Simulation summary

Calculations on monoclinic Ni<sub>4</sub>B<sub>3</sub>(1 1 -1) surface (spin polarization neglected) with r2SCAN yield an E<sub>surf</sub> of 2.13 J/m2.
Calculations on ZrVW(1 1 0) surface [Imma] with r2SCAN yield an E<sub>surf</sub> of 2.63 J/m2.
With r²SCAN+rVV10, we obtain for SnXe<sub>7</sub>I<sub>8</sub>F<sub>56</sub>(1 3 -1) surface [C2/m] (remark: perhaps lowered by a distortion) an E<sub>surf</sub> of 0.14 J/m2.
Calculations on Hf<sub>3</sub>Fe<sub>2</sub>Si<sub>3</sub>(0 4 1) surface [Cmcm] (spin polarization neglected) with LDA yield an E<sub>surf</sub> of 2.35 J/m2.
Calculations on the (010) surface of CuMgInTe3 [Cm] with r2SCAN yield an E<sub>surf</sub> of 0.35 J/m2.
Calculations on the (010) surface of ZrTi7O16 [P1] with r2SCAN yield an E<sub>surf</sub> of 1.13 J/m2.
Calculations on monoclinic double perovskite strontium gadolinium tantalate(1 1 1) surface with r2SCAN yield an E<sub>surf</sub> of 1.17 J/m2.
Calculations on the (015) surface of Sc3Cu4Ge4 [Immm] with r2SCAN yield an E<sub>surf</sub> of 1.48 J/m2.